Calculated properties

With PBEsol, we obtain for Si: the Si(001) surface with 1 Al and 3 N added, structure f159b1 an E − E_initial of -4.40 eV.